Calculated properties

- IrMn8 (211) (I4/mmm, No. 139): r²SCAN surface energy 1.85 J/m²
- NbPtSi (Pnma), (011) surface: r²SCAN surface energy 2.25 J/m²
- lithium metathiogermanate (Li2GeS3) (Cmc21, No. 36), (010)-oriented surface: r²SCAN surface energy 0.36 J/m²
- calcium-ferrite-type CaGa2O4 (011): r2SCAN+rVV10 surface energy 1.76 J/m²
- La2Mn2O3Se2 (I4/mmm), (001) surface: r²SCAN surface energy 0.87 J/m²
- CsLaTe3Zn (130) (Cmcm, No. 63): r²SCAN surface energy 0.23 J/m²
- Na3SbO4 (P2/c), (021) surface: r2SCAN+rVV10 surface energy 0.95 J/m²
- P2PrPt8 (010) (C2/m, No. 12): r²SCAN surface energy 1.53 J/m²
- LiSn4Se5 (I4/m), (001) surface: r2SCAN+rVV10 surface energy 0.33 J/m²
- InTa3O9 (P21/m), (102) surface: r2SCAN+rVV10 surface energy 1.17 J/m²
- Pt3Si2 (Cmcm), (131) surface: r²SCAN surface energy 1.39 J/m²
- YCuSi2 (C2/m), (311) surface: r²SCAN surface energy 1.00 J/m²
- Na4SnO4 (P-1), (110) surface: r²SCAN surface energy 0.59 J/m²
- Ag6Cd5Sr3 (010) (Immm, No. 71): r²SCAN surface energy 0.72 J/m²
- TlTeS (P21), (100) surface: r2SCAN+rVV10 surface energy 0.22 J/m²
- AgAlHg2Se4 (101) (I-4, No. 82): r²SCAN (remark: may be polar) surface energy 0.31 J/m²
- Ga16Hf6Rh7 (210) (Fm-3m, No. 225): r²SCAN surface energy 1.64 J/m²
- CNiZr3 (001) (Cmcm, No. 63), no spin: r²SCAN surface energy 2.12 J/m²
- AgGa3ScTb (11-20) (P3m1, No. 156): r²SCAN surface energy 1.35 J/m²
- O6RbW2 (10-11) (R3m, No. 160): r²SCAN surface energy 0.67 J/m²
- LiRbS2Zn (103) (I-4m2, No. 119): r2SCAN+rVV10 surface energy 0.51 J/m²
- CdO4Sr3 (010) (Cmmm, No. 65): r²SCAN surface energy 0.62 J/m²
- Ag6BaO4 (100) (Pnna, No. 52): r²SCAN (remark: perhaps lowered by a distortion) surface energy 0.81 J/m²
- InSr3Zn (10-3) (P21/m, No. 11): r²SCAN surface energy 0.52 J/m²
- Al3Co4Fe (211) (Im-3m, No. 229): r²SCAN surface energy 2.69 J/m²
- Ba2Mg3Si4 (203) (C2/m, No. 12): r²SCAN surface energy 0.66 J/m²
- CuSb2Sm (102) (P4/nmm, No. 129): r²SCAN surface energy 0.75 J/m²
- AlCuMg14O16 (001) (Pmmm, No. 47): r²SCAN (remark: may be polar) surface energy 1.11 J/m²
- Ca6CdMnO8 (001) (P4/mmm, No. 123): r2SCAN+U surface energy 0.74 J/m²
- silver cobalt oxide (AgCoO2) (P63/mmc, No. 194), (10-10)-oriented surface, no spin: r2SCAN+U surface energy 1.32 J/m²
- Mn2O6Y (10-10) (P-31m, No. 162): r²SCAN surface energy 0.68 J/m²
- BC2Y2 (103) (I4/mmm, No. 139): r²SCAN surface energy 1.70 J/m²